Formula; Case; Method; Remark; O 1s XPS binding energy shift (initial-state approximation) referenced to the mean of all O sites in the defect-free film [eV]
amorphous InGaZnO4 of low density (5.24 g/cm³); O atom (neighbours In at 2.13 Å (which has 5 O), In at 2.15 Å (6 O), In at 2.16 Å (6 O)), defect-free, quenched sample 2; r²SCAN; "not checked against measurements; a learned potential made the glass"; -0.32